Calculated properties

[r2SCAN meta-GGA] chalcopyrite MgSnP2, [110] axis strained uniaxially by +1.2% (remark: without LO-TO splitting): ω_max(Γ) = 361 cm⁻¹
[HSE06 hybrid DFT] tetragonal FePt2Ni (P4/mmm), [001] axis strained uniaxially by -0.75% (remark: without LO-TO splitting): ω_max(Γ) = 248 cm⁻¹
[DFT (PBEsol)] orthorhombic ordered Ba0.5Sr1.5CoPdN (Fmmm) (remark: without LO-TO splitting): ω_max(Γ) = 868 cm⁻¹
[HSE06 hybrid DFT] rhombohedral BaPdAgGa (R3m) (remark: without LO-TO splitting): ω_max(Γ) = 165 cm⁻¹
[r2SCAN meta-GGA] orthorhombic Mg4SnS3Se2 (Imm2) (remark: without LO-TO splitting): ω_max(Γ) = 327 cm⁻¹
[r2SCAN meta-GGA] cubic Nb3WO8 (Pm-3m), [111] axis strained uniaxially by +0.8% (remark: without LO-TO splitting): ω_max(Γ) = 551 cm⁻¹
[HSE06 hybrid DFT] ZrTiZn (P4/mmm) (remark: without LO-TO splitting): ω_max(Γ) = 259 cm⁻¹
[DFT-LDA] tetragonal AgCuZnPbSe4 (I-4) (remark: without LO-TO splitting): ω_max(Γ) = 222 cm⁻¹
[r2SCAN meta-GGA] AgCu8 (I4/mmm), +1.6% biaxial strain in the (001) plane (remark: without LO-TO splitting): ω_max(Γ) = 249 cm⁻¹
[DFT (PBEsol)] YNbO4 (Cmcm) (remark: without LO-TO splitting): ω_max(Γ) = 881 cm⁻¹; vs observed: YNbO4 (M fergusonite (monoclinic), C2/c): highest zone-centre phonon 815 cm⁻¹ (powder, Raman-active modes only, Raman spectroscopy)
[HSE06 hybrid DFT] monoclinic Hg2MgZn3S6 (Cm), +4.5% [001]/[010] shear strain (remark: without LO-TO splitting): ω_max(Γ) = 357 cm⁻¹
[DFT (PBEsol)] orthorhombic ordered Mg0.25Zn0.75S0.75Se0.25 (Amm2), (001) in-plane biaxial strain of -1% (remark: without LO-TO splitting): ω_max(Γ) = 355 cm⁻¹